Calculated properties

cubic SrCuGa (space group P2_13)
functional: r²SCAN
shear modulus: 17.7 GPa
Young's modulus: 47.7 GPa
Poisson ratio: 0.35
density: 5.19 g/cm³
hydrostatic bulk modulus: 51.8 GPa
universal anisotropy index: 0.71

Hf2Fe2Zn (space group Immm)
functional: r²SCAN
log moment slope with log volume: 1.72
hydrostatic bulk modulus: 130 GPa

rhombohedral Mg4Ag3 (space group R-3)
functional: r²SCAN
unscreened plasma energy of free electrons: 7.55 eV
lowest plasmon: 8.76 eV
plasmonic quality −ε1/ε2 at 633 nm: 0.72
sunlight absorbed by an opaque piece: 20 %
daylight through a 10 nm film: 19 %
width of hyperbolic range: 0.00 eV

cubic Y3Ir4Ge13 (space group Pm-3n)
functional: r²SCAN
volume: 18.1 Å³/atom

CoPt3 (space group P4/mmm)
functional: r²SCAN
permittivity at 633 nm (ε1): -16
permittivity at 633 nm (ε2): 24

tetragonal Pd2ScO4 (space group I4_1/a)
functional: r²SCAN
mean Bader basin volume (Pd): 12.9 Å³
mean Bader basin volume (Sc): 8.4 Å³
mean Bader basin volume (O): 10.4 Å³

tetragonal ErBi2O4Cl (space group P4/mmm)
functional: r2SCAN shifted to the HSE06 gap
remark: 4f levels left out
computed onset above band gap: 0.48 eV
onset of direct absorption at 10 per μm: 4.62 eV
direct absorption at 589 nm: 0.00 per μm
efficiency of an ideal solar cell 0.5 μm thick by direct absorption: 4.4 %

rhombohedral TlHoS2 (space group R-3m)
functional: r2SCAN+rVV10
bulk modulus: 54 GPa

monoclinic BiAuOSe (space group P2_1)
functional: r²SCAN
energy above hull: 78 meV/atom
cohesive energy: 3.38 eV/atom
density: 9.20 g/cm³
formation energy with spin-orbit coupling: -0.498 eV/atom

monoclinic BaMg3Zn2 (space group C2/m)
functional: r²SCAN
remark: metallic, and in good metals electrons carry most of the heat
bulk over shear modulus: 2.11
longitudinal sound speed: 3.93 km/s
transverse sound speed: 2.12 km/s
mean sound speed: 2.36 km/s
Debye temperature: 238 K
minimum lattice thermal conductivity: 0.52 W/(m K)

tetragonal ScHfSb (space group I4/mmm)
functional: r²SCAN
field gradient Vzz (Sc): -3.11 ×10²¹ V/m²
field gradient's asymmetry (Sc): 0.00
quadrupole coupling size (Sc): 16.5 MHz
highest NQR line (Sc): 3.54 MHz
field gradient Vzz (Hf): -11.0 ×10²¹ V/m²
field gradient's asymmetry (Hf): 0.08

tetragonal NbIr4Al5 (space group P4/mmm)
functional: r²SCAN
colour CIELAB (L*): 75
colour CIELAB (a*): 1
colour CIELAB (b*): 6
colour CIELAB (C*): 6

orthorhombic Mg5Zn6 (space group Cmmm)
functional: r²SCAN
width of hyperbolic range: 0.00 eV
mean interband ε2 from 800 to 2500 nm: 46

hexagonal LaCrGe3 (space group P6_3/mmc)
functional: r²SCAN
plasma frequency: 2.08 eV
rms Fermi velocity: 3.63 ×10⁵ m/s
resistivity times mean free path: 45.6 ×10⁻¹⁶ Ω m²
lowest plasma frequency: 1.39 eV
highest plasma frequency: 2.35 eV
resistivity times mean free path along best axis: 36.5 ×10⁻¹⁶ Ω m²

monoclinic La3Pt4Al7 (space group C2/m)
functional: r²SCAN
states at Fermi level with spin-orbit coupling: 0.48 per eV per atom
cohesive energy with spin-orbit coupling: 5.10 eV/atom

rhombohedral Hf2Fe3Co (space group R-3m)
functional: r²SCAN
field gradient Vzz (Hf): -2.45 ×10²¹ V/m²
field gradient's asymmetry (Hf): 0.00
quadrupole coupling size (Hf): 199 MHz
highest NQR line (Hf): 42.7 MHz
field gradient Vzz (Fe): -3.88 ×10²¹ V/m²
field gradient's asymmetry (Fe): 0.10